Calculated properties

1. 2H-VS2 (P63/mmc), sheet, 2 layers: PBE+D3(BJ) average nearest-neighbor distance ⟨d_NN⟩ 2.349 Å, thickness excluding van der Waals radii 8.857 Å, mean interlayer distance 5.862 Å
2. FeLa₂O₂S₂ (C2/m, monoclinic): PBEsol length of lattice vector a 11.04 Å, lattice parameter b 3.882 Å, c 6.778 Å, mass per unit volume 5.727 g/cm3, average nearest-neighbor distance ⟨d_NN⟩ 2.251 Å, lattice parameter β (conventional cell) 120.9 °